[RPBE] L12 Al3Sc(111) / 6 atomic planes of rock-salt TiN(001) / L12 Al3Sc(111) junction, bottom → top, 3:10:3 in-plane cells, strain ε_max = 2.3%, 0° between close-packed rows, aligned leads (remark: the same calculation in r2SCAN missed its lab check; an idealized interface): work of adhesion between the TiN and the upper Al3Sc = 0.83 J m⁻²
[RPBE] RuAl(110) (CsCl-type) / TaN(111) (rock-salt, 7 atomic layers, N-terminated) / RuAl(110) (CsCl-type) stack, bottom-to-top order, 8:12:8 commensurate interface supercell (surface cells per layer), max. strain 3%, layer-to-layer twist of close-packed rows 7°, then 7° (remark: the same calculation in r2SCAN missed its lab check; an idealized interface; a layer is distorted or partly rebuilt): work of adhesion between the TaN and the upper RuAl = 1.04 J m⁻²
[RPBE] C11b WSi2(110) / 4 atomic planes of rock-salt TiN(001) / C11b WSi2(110) junction, bottom-to-top order, 6:12:6 commensurate interface supercell (surface cells per layer), max. strain 2.3%, layer-to-layer twist of close-packed rows 3°, then 3° (remark: the same calculation in r2SCAN missed its lab check; an idealized interface): work of adhesion between the TiN and the upper WSi2 = 0.93 J m⁻²
[GGA-PBEsol] the bcc Mo(110) / Zr-terminated CuAl2-type Zr2Si(110) junction, listed from the bottom up, matched at 10:3 surface cells, strained by up to 1.5%, close-packed rows parallel (remark: the same calculation in r2SCAN missed its lab check; an idealized interface): work of adhesion between the lower Mo and the upper Zr2Si = 4.36 J m⁻²
[RPBE] the fcc Cu(111) / Nb-terminated A15 Nb3Al(001) junction, listed from the bottom up, matched at 15:3 surface cells, strained by up to 1.7%, each crystal's close-packed rows turned from the last one's by 16° (remark: the same calculation in r2SCAN missed its lab check; an idealized interface): work of adhesion between the lower Cu and the upper Nb3Al = 2.66 J m⁻²
[RPBE] B20 CoSi(001) / 4 atomic planes of rock-salt TiN(001) / B20 CoSi(001) junction, bottom-to-top order, 1:2:1 commensurate interface supercell (surface cells per layer), max. strain 2.4%, layer-to-layer twist of close-packed rows 23°, then 23° (remark: the same calculation in r2SCAN missed its lab check; an idealized interface): work of adhesion between the TiN and the upper CoSi = 1.56 J m⁻²
[r²SCAN] bcc Mo(110) / fluorite AuAl2(110) junction, stack given from the bottom up, 4/1 in-plane cell matching, maximum strain 2.4%, parallel close-packed rows (remark: this method missed its lab check; an idealized interface): work of adhesion between the lower Mo and the upper AuAl2 = 3.60 J m⁻²
[RPBE] the coherent interface of C54 TiSi2(001) with Al-terminated α-Al2O3(0001), matched at 1:1 surface cells, rotated by 0.1°, Al2O3 strained by 0.4% and -0.2%, with a the shortest axis and c the longest (remark: the same calculation in r2SCAN missed its lab check; an idealized interface; a lower structure may exist; the interface was relaxed in a higher electronic state): Wad = 0.66 J m⁻², work of separation, with each side retaining its own interfacial atoms = 1.02 J m⁻²
[vdW-DF-cx] fcc Rh(111) / one sheet of graphene / fcc Rh(111) junction, listed from the bottom up, matched at 13:16:13 surface cells, strained by up to 0.8%, each crystal's close-packed rows turned from the last one's by 14° then 14°, the two leads aligned, taking the sheet's zigzag rows (remark: the same calculation in r2SCAN missed its lab check; an idealized interface; a layer is distorted or partly rebuilt): work of adhesion (between the graphene and the upper Rh) = 1.49 J/m²
[r²SCAN] hcp Ru(0001) / 7 atomic planes of Ta-terminated rock-salt TaN(111) / fcc Cu(111) junction, bottom-to-top order, 12:9:13 commensurate interface supercell (surface cells per layer), max. strain 1.4%, layer-to-layer twist of close-packed rows 30°, then 14° (remark: this method missed its lab check; an idealized interface; a lower structure may exist): W_adh between the lower Ru slab and TaN = 5.79 J m⁻², adhesion strength as work of adhesion, TaN to overlying Cu = 4.02 J m⁻²
[r²SCAN] coincidence interface of Al(111) with N-terminated TiN(111), coincidence-site match of 13:12 surface cells, θ = 16.1°, TiN strain -1.7%, -1.7% (remark: this method missed its lab check; an idealized interface; the clean interface may be only metastable): Wad = 3.92 J m⁻², work of separation, with each side retaining its own interfacial atoms = 4.32 J m⁻²
[RPBE] the hcp Ru(0001) / P-3m1 Pt2Al3(11-20) junction, listed from the bottom up, matched at 12:2 surface cells, strained by up to 2.1%, close-packed rows parallel (remark: the same calculation in r2SCAN missed its lab check; an idealized interface): work of adhesion between the lower Ru and the upper Pt2Al3 = 2.89 J m⁻²